formula; space group; method; result
LaPtSbO6; #149; DFT (r2SCAN); "shear modulus 54.0 GPa; modulus of elasticity in tension 145 GPa; Poisson ratio (ν) 0.34; density ρ 7.30 g/cm3; bulk modulus under hydrostatic loading 145 GPa; universal elastic anisotropy (AU) 0.58"
BaNd2FeS5; I4/mcm; DFT (r2SCAN); cell volume per atom 23 Å³ per atom
C16H34Cu2N8O2PtS4; #2; hybrid DFT (HSE06); maximum absolute site-projected moment within Cu spheres 0.71 Bohr magnetons
LaScIn2; #225; DFT (r2SCAN); E_f -0.5 eV per atom